PET-OMat-S (machine-learned potential) predicts that Nb3Cr3Ge2 (R32) (remark: without LO-TO splitting) has a highest zone-center phonon frequency of 273 cm-1.
r2SCAN+D3(BJ) predicts that C28H16S2 (P2_1/c) (external pressure of 1.5 GPa) (remark: without LO-TO splitting) has a highest zone-center phonon frequency of 3279 cm-1.
PET-OMat-S (machine-learned potential) gives Sr4Li3Sn (Pmm2) (remark: without LO-TO splitting) a highest zone-center phonon frequency of 286 cm-1.
Stillinger-Weber (force field) predicts that Cd2SeTe (P-4m2) (remark: without LO-TO splitting) has a highest zone-center phonon frequency of 242 cm-1.
GGA-PBEsol gives Ta4FeCu3 (P4/mmm) (remark: without LO-TO splitting) a highest zone-center phonon frequency of 215 cm-1.
GGA-PBEsol predicts that LaMoO4 (I4_1/amd) (remark: without LO-TO splitting) has a highest zone-center phonon frequency of 834 cm-1.
GGA-PBEsol gives TaW4Ru4 (I4/mmm) (remark: without LO-TO splitting) a highest zone-center phonon frequency of 242 cm-1.
SevenNet-l3i5 (machine-learned potential) predicts that SnHg3STe3 (P3m1) (remark: without LO-TO splitting) has a highest zone-center phonon frequency of 163 cm-1.
GGA-PBEsol predicts that AuGa4Sb (R-3m) (remark: without LO-TO splitting) has a highest zone-center phonon frequency of 163 cm-1.
rVV10 gives C9H8BrNTe (P-1) (remark: without LO-TO splitting) a highest zone-center phonon frequency of 3136 cm-1.
PET-OMAD-S (machine-learned potential) predicts that Cd4SiGe3N8 (P-4) (remark: without LO-TO splitting) has a highest zone-center phonon frequency of 838 cm-1.
EAM (force field) gives Cu8Ti3 (C2/m) (remark: without LO-TO splitting) a highest zone-center phonon frequency of 300 cm-1.
GGA-PBEsol gives NbW6Al (R-3m) (remark: without LO-TO splitting) a highest zone-center phonon frequency of 312 cm-1.
GGA-PBEsol predicts that TaNbInGe (P-3m1) (remark: without LO-TO splitting) has a highest zone-center phonon frequency of 308 cm-1.
PET-OMat-S (machine-learned potential) gives Ce3Co2Zn2 (C2/m) (remark: without LO-TO splitting) a highest zone-center phonon frequency of 197 cm-1.
SevenNet-0 (machine-learned potential) predicts that LaYCu2Si2 (P-3m1) (remark: without LO-TO splitting) has a highest zone-center phonon frequency of 274 cm-1.
EAM (force field) gives Cu4Ag5 (I4/mmm) (remark: without LO-TO splitting) a highest zone-center phonon frequency of 186 cm-1.
MACE-MPA-0 (machine-learned potential) gives Cd3MgS2Te2 (Pm) (remark: without LO-TO splitting) a highest zone-center phonon frequency of 299 cm-1.
GGA-PBEsol predicts that Sr2AlSbO6 (Fm-3m) (remark: without LO-TO splitting) has a highest zone-center phonon frequency of 814 cm-1.
PET-MAD-S 1.6+D3(BJ) (machine-learned potential) predicts that TiSn3SSe7 (P3m1) (remark: without LO-TO splitting) has a highest zone-center phonon frequency of 332 cm-1.
HSE predicts that Ir5Al (P4/mmm) (remark: without LO-TO splitting) has a highest zone-center phonon frequency of 365 cm-1.
GGA-PBEsol predicts that Hf2CBi (P6_3/mmc) (remark: without LO-TO splitting) has a highest zone-center phonon frequency of 582 cm-1.
GGA-PBEsol gives LiNdSe2 (R-3m) (remark: without LO-TO splitting) a highest zone-center phonon frequency of 239 cm-1.
MACE-MPA-0 (machine-learned potential) predicts that Ti2Ni3Si4 (P-3m1) (remark: without LO-TO splitting) has a highest zone-center phonon frequency of 323 cm-1.
SevenNet-0 (machine-learned potential) predicts that RbNaMoF6 (P312) (remark: without LO-TO splitting) has a highest zone-center phonon frequency of 541 cm-1.
MACE-MPA-0 (machine-learned potential) gives AuAgCu2In (R3m) (remark: without LO-TO splitting) a highest zone-center phonon frequency of 188 cm-1.
PET-OMat-S (machine-learned potential) predicts that MgTiCdGa (Pmmm) (remark: without LO-TO splitting) has a highest zone-center phonon frequency of 282 cm-1.
PET-OMat-S (machine-learned potential) predicts that SnCd2HgS4 (I-42m) (remark: without LO-TO splitting) has a highest zone-center phonon frequency of 253 cm-1.
GGA-PBEsol gives Ta2W2Ir (I4/mmm) (remark: without LO-TO splitting) a highest zone-center phonon frequency of 194 cm-1.
SevenNet-l3i5 (machine-learned potential) predicts that RuNiPt5Al (Pmm2) (remark: without LO-TO splitting) has a highest zone-center phonon frequency of 243 cm-1.
PET-MAD-S 1.6 (machine-learned potential) gives Ba4SnF10 (I4/m) (remark: without LO-TO splitting) a highest zone-center phonon frequency of 311 cm-1.
rVV10 gives C10HgMn2O10 (P-1) (+4.5% (010) biaxial strain) (remark: without LO-TO splitting) a highest zone-center phonon frequency of 2047 cm-1.